Computed values

Formula & Symmetry & System & Theory & Calculated gap at face [eV] \\
\hline
lithium tetrachlorogallate (010) & P2_1/c & terminated by 2 Cl (out of GaCl3) over GaCl (out of GaCl3), Cl, Li, Li, Cl, GaCl3, GaCl3 and Cl & r²SCAN & 5.19 \\
K2Co(HPO3)2·2H2O (001) & C2/m & terminated by H over O & r²SCAN+U & 3.81 \\
LaS2 & Pnma & (010) surface, ending in S over La & r²SCAN & 0.92 \\
MnFe(BO3)2 (102) & P-1 & terminated by O over O and MnFeB2O2 & r²SCAN+U & 0.72 \\
Li4Ga3Si3O12Br sodalite (110) & - & terminated by half a layer of Li2Br over O & r²SCAN & 3.20 \\
InSbS (100) & C2/m & terminated by S over Sb & r²SCAN+rVV10 & 1.13 \\
LiSrBi (001) & Pnma & terminated by Sr over Bi & r²SCAN+rVV10 & 0.52 \\
ScSbTe3 (001) & Pnma & terminated by Te over Sb & r²SCAN+rVV10 & 0.86 \\
Zn2Ni3O8 (100) & C2/m & terminated by Zn over 4 O & r²SCAN+U & 1.06 \\
CaZn2As2 (10-11) & P-3m1 & terminated by Zn over As & r²SCAN & 0.87 \\
Ba3Sb4O (010) & P2_1/c & terminated by BaSb over 2 Sb & r²SCAN+rVV10 & 0.51 \\
zinc aluminum telluride (100) & I-4 & terminated by 2 Te over ZnAl2 & r²SCAN+rVV10 & 1.46 \\
CsTaB2O6 & Pmn21 & (110) surface, ending in BO2 over 2 O & r²SCAN & 3.96 \\
LaCuTeSe (112) & P2_1/c & terminated by Te (out of La2CuTeSe) over La2CuSe (out of La2CuTeSe) and Se & r²SCAN+rVV10 & 0.67 \\
rock-salt chromium nitride (111) & - & terminated by half a layer of N over Cr & r²SCAN & 0.17 \\
CuGa2AsSe2 (001) & I-4m2 & terminated by half a layer of Cu over Se & r²SCAN & 0.19 \\
sulfur trioxide (10-1) & P2_1/c & terminated by 2 O over S & r²SCAN+rVV10 & 4.76 \\
Ni(BF4)F (010) & C2/c & terminated by 2 F over B & r²SCAN+U & 3.99 \\
LiCa2C3H (201) & P4/mbm & terminated by half a layer of H over C & r²SCAN & 1.42 \\
K3CaHP2O8 & C2/m & (100) surface, ending in O over K & r²SCAN & 4.16 \\
AgPtF5 (13-1) & C2/c & terminated by half a layer of F over F, half a layer of F and F & r²SCAN & 0.48 \\
silver plumbite (11-1) & C2/c & terminated by half a layer of Ag over PbO & r²SCAN & 1.58 \\
antimony trisulfide (21-1) & P2_1/m & terminated by Sb2S3 over Sb2S3 & r²SCAN+rVV10 & 1.07 \\
nickel metaphosphate (001) & C2/c & terminated by half a layer of O over half a layer of Ni, P, O, half a layer of O and O & r²SCAN+U & 2.26 \\